DFT results

HSE06 on r2SCAN geometries run on BP (space group F-43m) doped with S to 1.3×10²¹ cm⁻³ (3.12% substitution of P), periodic array of neutral dopants, at the undoped r2SCAN lattice, no spin-orbit coupling (remark: this method missed its lab check) finished: computed change in the band gap (undoped host with as many electrons in jellium) = -0.033 eV, optical effective mass (undoped host with as many electrons in jellium) = 0.407 m_e, unscreened plasma energy (undoped host with as many electrons in jellium) = 2.13 eV
r2SCAN run on ZnTe (space group F-43m) doped with Br to 1.1×10²¹ cm⁻³ (6.25% substitution of Te), periodic array of neutral dopants, at the undoped r2SCAN+rVV10 lattice, no spin-orbit coupling (remark: the same calculation in HSE06 missed its lab check) finished: computed change in the band gap (undoped host with as many electrons in jellium) = -0.015 eV
LAK on r2SCAN+rVV10 geometries run on Cl-substituted 2H-WSe₂ (P63/mmc, 2.08% of Se replaced, N_Cl = 6.7×10²⁰ cm⁻³), bulk layered crystal, periodic array of neutral dopants, at the undoped r2SCAN+rVV10 lattice, no spin-orbit coupling (remark: the same calculation in HSE06 missed its lab check) finished: computed change in the band gap (undoped host with as many electrons in jellium) = 0.001 eV
LAK on r2SCAN geometries run on SrTiO₃ in the cubic Pm-3m structure with 3.7% of the Ti atoms replaced by Nb (6.2×10²⁰ cm⁻³), periodic array of neutral dopants, at the undoped r2SCAN lattice, no spin-orbit coupling (remark: the same calculation in HSE06 missed its lab check; forms that distort the whole host were lower) finished: computed change in the band gap (undoped host with as many electrons in jellium) = 0.053 eV, optical effective mass (undoped host with as many electrons in jellium) = 0.750 m_e, unscreened plasma energy (undoped host with as many electrons in jellium) = 1.07 eV